Calculated properties

## La<sub>2</sub>Ni<sub>3</sub>ZnP<sub>4</sub> [#115]
r²SCAN results
resistivity–mean free path product along the worst axis: 28.4 ×10⁻¹⁶ Ω m²

## KRhP [P4/nmm]
r2SCAN+rVV10 results
mean ε2 over 800–2500 nm (interband only, no Drude term): 12

## K<sub>3</sub>Tl<sub>3</sub>CaBr<sub>8</sub> [#166]
r2SCAN+rVV10 results
splitting of the top two valence bands: 0.09 eV

## Tl<sub>3</sub>BiS<sub>3</sub> [#11]
r2SCAN+rVV10 results
splitting of the top two valence bands: 0.09 eV